1. Nb5Te4 (space group I4/m): PBEsol D(E) averaged from about 0.4 eV below to about 0.4 eV above E_F 0.606 states/eV per atom
2. CrTaSe4 (space group Pmn21): MS2 D(E) averaged from about 0.4 eV below to about 0.4 eV above E_F 0.248 states/eV per atom, spin polarization near the Fermi level 6.54 %, largest local spin magnetic moment μ_spin 2.591 μB
3. Fe3Co4Ni5 (space group Pm): LAK D(E) averaged from about 0.4 eV below to about 0.4 eV above E_F 0.595 states/eV per atom, spin polarization near the Fermi level -58.22 %, largest local spin magnetic moment μ_spin 3.052 μB
4. Mg2PdAg (space group P4/mmm): vdW-DF2 D(E) averaged from about 0.4 eV below to about 0.4 eV above E_F 0.338 states/eV per atom
5. C15 NbCr2, point defect Ti_Cr, substitution level 1/16: PBE D(E) averaged from about 0.4 eV below to about 0.4 eV above E_F 0.933 states/eV per atom
6. iron mononitride (space group I-4m2), point defect Se_N, 25% Se-doped, under +2.4% (001) epitaxial strain: LDA D(E) averaged from about 0.4 eV below to about 0.4 eV above E_F 0.856 states/eV per atom
7. cobalt monoaluminide (space group R-3m), point defect Ga_Co, substitution level 1/16: PBEsol D(E) averaged from about 0.4 eV below to about 0.4 eV above E_F 0.879 states/eV per atom, spin polarization near the Fermi level -23.24 %, total magnetic moment per cell 7.384 μB, largest local spin magnetic moment μ_spin 0.645 μB
8. TiWTa4Al18 (space group Cmmm): PBEsol D(E) averaged from about 0.4 eV below to about 0.4 eV above E_F 0.226 states/eV per atom, shear modulus (VRH average) 107.9 GPa, Hill Young's modulus E_H 256.5 GPa, highest Γ-point phonon frequency of the simulation cell 400.0 cm-1, enthalpy of mixing ΔH_mix from the Fmmm end members TiTa2Al9 and WTa2Al9 -6.478 meV/atom
9. FeNi3O4 (space group Pm-3m): revTPSS (remark: not the ground state; doubtful) D(E) averaged from about 0.4 eV below to about 0.4 eV above E_F 0.587 states/eV per atom, spin polarization near the Fermi level -87.50 %
10. kappa-Hf9W4S, point defect Hf_W^{0} (next to 6 Hf and 6 W), 28-atom supercell: PBE+rVV10L D(E) averaged from about 0.4 eV below to about 0.4 eV above E_F 0.827 states/eV per atom
11. SnGe4 (space group I-4m2), point defect Sb_Ge (site 2 of 5), dopant: Sb, 12.5%: AM05 D(E) averaged from about 0.4 eV below to about 0.4 eV above E_F 0.296 states/eV per atom
12. WMoN2 (space group Pmm2): PBE D(E) averaged from about 0.4 eV below to about 0.4 eV above E_F 0.520 states/eV per atom
13. Ru2Br3I3 (space group Amm2), point defect Te_I (site 2 of 2), dopant: Te, 16.7%: PBE+D3(BJ) D(E) averaged from about 0.4 eV below to about 0.4 eV above E_F 0.686 states/eV per atom
14. InAl3C3 (space group P-6m2), point defect N_C (5-fold site), dopant: N, 8.33%: LDA D(E) averaged from about 0.4 eV below to about 0.4 eV above E_F 0.223 states/eV per atom
15. Hf2CO (space group R-3m), point defect O_i^{0}, 28-atom supercell: PBEsol D(E) averaged from about 0.4 eV below to about 0.4 eV above E_F 0.228 states/eV per atom
16. Ti4Co7Ge6 (space group Im-3m), point defect Cu_Co (6-fold site), substitution level 1/14: LDA (remark: doubtful) D(E) averaged from about 0.4 eV below to about 0.4 eV above E_F 0.751 states/eV per atom
17. Ba3N (space group P63/mcm), point defect Y_Ba, substitution level 1/18: AM05 D(E) averaged from about 0.4 eV below to about 0.4 eV above E_F 0.929 states/eV per atom
18. IrRuSe4 (space group P21/c): SCAN (remark: doubtful) D(E) averaged from about 0.4 eV below to about 0.4 eV above E_F 0.469 states/eV per atom
19. Ge2Sn3 (space group C2/m), point defect Ge_Sn^{0} (next to 3 Ge and 1 Sn), 30-atom supercell: revPBE+D3(BJ) D(E) averaged from about 0.4 eV below to about 0.4 eV above E_F 0.085 states/eV per atom
20. In7Bi (space group P-6m2): PBEsol D(E) averaged from about 0.4 eV below to about 0.4 eV above E_F 0.524 states/eV per atom
21. LaAuGe (space group P63mc), point defect Va_Ge^{0}, 24-atom supercell: PBE D(E) averaged from about 0.4 eV below to about 0.4 eV above E_F 0.427 states/eV per atom
22. Si2CGe (space group P3m1): PBEsol D(E) averaged from about 0.4 eV below to about 0.4 eV above E_F 0.227 states/eV per atom
23. Hf4CN2 (space group Cmme), neutral N vacancy (site 2 of 2), 28-atom cell: r²SCAN D(E) averaged from about 0.4 eV below to about 0.4 eV above E_F 0.446 states/eV per atom
24. AuCr2GaO4 (space group C2/m), Rh substituting for Cr, under -1% of biaxial strain in the (001) plane (on the ordered crystal's own axes), 12.5% Rh: PBEsol (remark: not the ground state) D(E) averaged from about 0.4 eV below to about 0.4 eV above E_F 0.243 states/eV per atom, spin polarization near the Fermi level 25.16 %, total magnetic moment per cell 20.09 μB, largest local spin magnetic moment μ_spin 2.265 μB